DFT results

Calculations on intermetallic Ti2Pd3Au4 [C2/m, No. 12] with HSE12 yield a computed band gap E_g of 0.00 eV.
Calculations on a Cl_i^0 center in rocksalt sodium chloride [Fm-3m, No. 225] (supercell size: 32 atoms) with DFT-r2SCAN yield a greatest distance moved by any host atom of 1.191 angstrom.
With SevenNet-0 (machine-learned potential), we obtain for PdRhLaSbAs [P4/nmm, No. 129] a cell volume per atom of 21.2 Å³/atom.
With DFT-r2SCAN, we obtain for a (100) slab of PbSnSe2 (lead tin selenide) [P4/nmm, No. 129] (6.5 Å slab) an EA of 3.91 eV.
Calculations on a (10-10) slab of MnAl6Si2 (manganese aluminum silicide) [P-62m, No. 189] (11.8 Å slab) with DFT-PBEsol yield a mean nearest-neighbor separation of 2.492 angstrom, a film thickness t from the outermost nuclear positions of 9.923 angstrom and a minimum interatomic distance of 2.414 angstrom.
With r²SCAN+rVV10, we obtain for Bi substituting for Te (site 3 of 8) in W2MoVTe8 [P3m1] (1 in 24) a unit cell dimension a of 3.544 angstrom, a length of lattice vector c of 28.48 angstrom, an average distance from the dopant site to its 3 nearest neighbors of 2.896 angstrom and a relative change in volume per atom of 0.122 %.
With SevenNet-l3i5 (machine-learned potential), we obtain for a Nb_Pt center in 1T-platinum disulfide (substitution level 1/9) (remark: doubtful: it includes the strain energy of another functional's geometry) a substitution energy of -1.62 eV.
Calculations on CaNi4Ge6 (calcium nickel germanide) [I-42m, No. 121] with DFT-r2SCAN yield a formation enthalpy of -0.25 eV atom⁻¹.
With DFT-r2SCAN, we obtain for Cs3RbNa2As2 (cesium rubidium sodium arsenide) [P3m1, No. 156] a formation enthalpy of -0.47 eV atom⁻¹.
With r²SCAN+SOC, we obtain for an Ir_Pt center in 1T-platinum diselenide [P-3m1, No. 164] (substitution level 1/18) (remark: doubtful: it includes the strain energy of another functional's geometry) a substitution energy of 0.12 eV.
With MACE-MPA-0 (machine-learned potential), we obtain for LuAlSi (lutetium aluminum silicide) [Cmcm, No. 63] a cell volume per atom of 18.5 Å³/atom.
Calculations on neutral antisite vanadium on the gallium sublattice (site 1 of 2) in intermetallic V12Ga3Sn [Pmmm, No. 47] (32-atom supercell, referenced to the pure elements) with DFT-r2SCAN yield a formation enthalpy of 0.49 eV.
With HISS, we obtain for a (001) slab of MgRh2Si (magnesium rhodium silicide) [Cmcm, No. 63] (7.0 Å slab) (remark: doubtful: it includes the strain energy of another functional's geometry) a surface energy σ of 1.86 J/m².
Calculations on the (100) surface of Zn5SSe2Te2 [I-4m2] (4.1 Å film) with r²SCAN+D4 yield an IP of 5.36 eV.
With DFT-r2SCAN, we obtain for a Ge_Sb center in MnCa2SbO6 [C2/m, No. 12] (substitution level 1/4) (remark: not the ground state) a total spin moment m_s of the cell of 15 μ_B and a maximum spin magnetic moment on a single atom of 3.304 μ_B.
Calculations on V4CrRh [P2/m] with DFT-PBEsol yield a cell volume per atom of 12.7 Å³/atom.
With BLYP, we obtain for LuAu4 [I4/m] a density of states N(E) averaged over approximately E_F ± 0.2 eV of 0.286 states/eV per atom.
With r²SCAN+rVV10, we obtain for SrPb2Te3 (strontium lead telluride) [P-3m1, No. 164] a computed direct band gap of 1.543 eV.
Calculations on a (001) slab of TaNbC2 (tantalum niobium carbide) [I41/amd, No. 141] (4.4 Å slab) with r²SCAN+SOC yield a density of states N(E) averaged over approximately E_F ± 0.2 eV of 0.344 states/eV per atom.
Calculations on CuP2O4H4 [P21/c, No. 14] with rVV10 yield a maximum spin magnetic moment on a single atom of 0.660 μ_B.
With GW (G0W0 from r²SCAN), we obtain for a neutral Na-on-K antisite in K2NaCoN6O12 [Fm-3] (44-atom cell) a computed maximum gap around the Fermi energy of 4.848 eV and a computed electronic gap between occupied and empty levels of 4.848 eV.
Calculations on a Pb_Bi center (5-fold site) in Ba2Ag4Bi3Sb (barium silver bismuth antimonide) [C222, No. 21] (substitution level 1/9) with DFT (LDA) (remark: doubtful: it includes the strain energy of another functional's geometry) yield a substitution energy of 0.47 eV.
Calculations on NiMn3Ba4As4N2 [P1, No. 1] with MACE-MPA-0 (machine-learned potential) yield a bulk modulus B of 41 GPa.
Calculations on P substituting for N (site 2 of 7) in HfZr5TiN7 [Cm] (1 in 21) with DFT-r2SCAN yield a substitution energy of 2.63 eV.
With HSE12s, we obtain for a sheet of In2TeSe [P-3m1] (1 layer) a computed direct band gap of 1.926 eV.
Calculations on Sc6As4TeS [C2/m, No. 12] with DFT (LDA) yield a computed band gap E_g of 0.00 eV.
With DFT-HSE06, we obtain for Hf substituting for La (site 1 of 2) in LaAlGe [P63/mmc] (1 in 12) a substitution energy of 2.44 eV.
With EAM (force field), we obtain for intermetallic CoNiCu [P4/nmm, No. 129] a lowest optical phonon frequency at Γ (imaginary shown as negative) of 97.81 cm^-1.
With DFT-HSE06, we obtain for a P_O center in trigonal silver fulminate (AgNCO) (substitution level 1/6) (remark: doubtful) a total spin moment m_s of the cell of 0.000 μ_B and a maximum spin magnetic moment on a single atom of 0.000 μ_B.
Calculations on Sc3RhGaAl2Sn2 [Amm2] with rev-vdW-DF2 yield a density of states N(E) averaged over approximately E_F ± 0.4 eV of 0.389 states/eV per atom.
With r²SCAN+SOC, we obtain for intermetallic TaTi2NbAl4 [I4/mmm, No. 139] (remark: doubtful: it includes the strain energy of another functional's geometry) an enthalpy of mixing ΔH_mix from the P4/mmm end members TiNbAl2 and TaTiAl2 of 1.577 meV atom⁻¹.
With DFT (LDA), we obtain for intermetallic Y3Cu4Zn2(010) surface [C2/m, No. 12] (8.5 Å slab) a density of states N(E) averaged over approximately E_F ± 0.2 eV of 0.702 states/eV per atom.